Calculated properties

According to DFT-r2SCAN, a neutral Al antisite on the As site (site 1 of 6) in In2Al5As6Sb (Cm, No. 8) (42-atom supercell) has a mean outward shift of the defect site's first shell of neighbours of 0.079 Å and a largest shift of a host atom of 0.101 Å.
According to DFT-r2SCAN, Hf2O (Pnnm) has a formation energy of -1.88 eV per atom.
According to DFT-HSE06, Pd2In3(11-20) (P-3m1, No. 164) (4.5 Å thick) (remark: doubtful: it includes the strain energy of another functional's geometry) has a surface energy of 0.88 J/m².
According to r2SCAN+D3(BJ), CdSn7O8 (Amm2, No. 38) has a lattice constant a of 3.775 Å, a lattice constant b of 7.632 Å and a lattice constant c of 18.98 Å.
According to DFT (LDA), Mn2Te3 (P63/mcm, No. 193) has a magnetic moment of 1.20 μB per atom.
According to HISS, the neutral O vacancy (site 5 of 6) in a sheet of HBiSe2O6 (30-atom supercell) (remark: doubtful) has an ionization energy of 5.85 eV.
According to r2SCAN+D3(BJ), an O dopant on a N site in Sc4SnBiN2 (P-6m2, No. 187) (sublattice concentration 1/8) has a substitution energy of -1.73 eV.
At the DFT-HSE06 level, a film with its surfaces parallel to the (101) planes of Ca3W2N6 (approximately 8 Å thick, indexed in the ordered unit cell, with As on the outermost N sites) shows a computed band gap of 1.24 eV.